amorphous SiO2 with 4.1 OH/nm², reaction Ru(cymene)(chd) → Ru(cymene)* + chd (with further changes of bonds; Ru(cymene)(chd) = (1,3-cyclohexadiene)(p-cymene)ruthenium), slab cell with a surface area of 1.45 nm² | r²SCAN+rVV10 (remark: one patch of a glass that a learned potential made; other bonds change too; the slab has a lower form) | newly formed Ru-O bond length in the product: 2.04 Å
amorphous TiO2 with 4.1 OH per nm², reaction Ru(cymene)(chd) → Ru(cymene)* + chd (Ru(cymene)(chd) = (1,3-cyclohexadiene)(p-cymene)ruthenium), 1.46 nm² cell | r²SCAN+rVV10 (remark: one patch of a glass that a learned potential made) | newly formed Ru-O bond length in the product: 2.09 Å
amorphous Al2O3 with 7.2 OH per nm², reaction O-H* + RuCpEt(CO)2 → O-RuEt(CO)2* + CpH (RuCpEt(CO)2 = dicarbonyl(cyclopentadienyl)(ethyl)ruthenium), 1.11 nm² cell | r²SCAN+rVV10 (remark: one patch of a glass that a learned potential made; the slab has a lower form) | newly formed Ru-O bond length in the product: 2.12 Å
amorphous Ta2O5 with 4.7 OH/nm², reaction O-H* + RuCp2 → O-Ru(C5H5)* + CpH (RuCp2 = bis(cyclopentadienyl)ruthenium), slab cell with a surface area of 1.27 nm² | r²SCAN+rVV10 (remark: one patch of a glass that a learned potential made; the slab has a lower form) | newly formed Ru-O bond length in the product: 2.06 Å
hydroxylated m-HfO2(-111) with 2.3 terminal and 2.3 bridging OH groups per nm², reaction O-H* + RuCp2 → O-Ru(C5H5)* + CpH (first ligand exchange), lateral cell area of 1.31 nm² | r²SCAN+rVV10 (remark: the reference surface relaxed to a lower form) | new Ru-O bond length in the product: 1.91 Å